Computed values

- β-Si3N4 (0001) facet functionalized with NH2 at 6.0/nm² and NH at 6.0/nm², N atom (in C4H12N2Si; bonded to 2 C and Si; accepting an H bond from N; one of 2 alike) of the adsorbed product of the step N-SiH(NMe2)2* + H → N-Si(NMe2)2* + H2 (earlier: SiH(NMe2)3 binds at N-H and loses NMe2 as HNMe2), coverage 0.67 per nm²: r²SCAN ΔSCF on r²SCAN+rVV10 geometries (remark: its lab check passed, but had no case like this; the product may have lower forms) binding energy Eb of the nitrogen 1s level with respect to the vacuum level of the surface without adsorbates (calibrated to one measured line) 402.69 eV, N 1s core-level shift with respect to the substrate line 2.27 eV, initial-state component of the N 1s binding energy shift with respect to the substrate line 1.61 eV, relaxation contribution to the N 1s chemical shift with respect to the substrate peak 0.66 eV